The band of the antisymmetric Si-O stretch of O bonded to two Si (one mode per cell) at the reacting site before the step O-SiMe3* + HfCl4 → O-HfCl3* + SiMe3Cl (earlier: SiMe3(NMe2) binds at O-H and loses NMe2 as HNMe2) on Q³ α-cristobalite SiO2(101) surface (4.9 SiOH nm⁻²) (1.6 nm² cell) was studied in PBEsol (remark: such values missed their lab check in r2SCAN+rVV10), where its harmonic frequency ω equals 1056 1/cm.